- HfO$_2$ (space group #29), W$_{\mathrm{Hf}}$ defect, charge +1, spin 1/2, about C1 symmetry, nucleus: O with 1 W at 2.01 Å and 3 Hf at 2.15 to 2.36 Å, 2.01 Å from the atom with the most spin: r²SCAN on HSE06 geometries (remark: the electron may be partly the host's own) quadrupole coupling eQVzz/h of ¹⁷O -2.79 MHz, net spin on the atom (in its Voronoi cell) 0.025 electrons
- monoclinic ZrO$_2$, Ca$_{\mathrm{Zr}}$-Si$_{\mathrm{Zr}}$ associate, charge -1, spin 1/2, about C1 symmetry, nucleus: O with 1 O at 2.13 Å and 3 Zr at 2.18 to 2.26 Å, with the most spin: r²SCAN on HSE06 geometries (remark: this charge is never the stable one) quadrupole coupling eQVzz/h of ¹⁷O -9.97 MHz, net spin on the atom (in its Voronoi cell) 0.621 electrons
- sapphire (Al$_2$O$_3$), Hf$_{\mathrm{Al}}$-V$_{\mathrm{Al}}$ associate, charge +1, spin 3/2, about C1 symmetry, nucleus: O with 4 Al at 1.87 to 1.99 Å, 4.85 Å from the atom with the most spin: r²SCAN on HSE06 geometries (remark: the ground state is unsure) quadrupole coupling eQVzz/h of ¹⁷O 3.10 MHz, net spin on the atom (in its Voronoi cell) 0.147 electrons